Simulation summary

Crystal	Symmetry	System	Theory	Remark	Electron work function [eV]
(001) MgAl surface	Fd-3m	4.2 Å thick	PBEsol	-	3.7
(100) CrCTe surface	Pmn2$_1$	6.8 Å thick	AM05	-	4.2
Al2AsSb	Cm	(010) surface, 5.3 Å film	PBEsol	-	4.2
LiAuSn2	P-3m1	(10-10) surface, 11.2 Å film	LDA	-	4.2
(100) Ag$_2$NiSn surface	Pmn2$_1$	9.1 Å thick	PW91	-	4.5
GeSb2Se4	R3m	sheet, 2 layers	LDA	doubtful	4.8
Sr$_2$CuO$_2$I$_2$	I4/mmm	free-standing 2D crystal, 1 ML	PBE+D3	-	6.0
(010) CoNiSi$_2$ surface	Pmc2$_1$	5.8 Å thick	PBEsol	-	4.4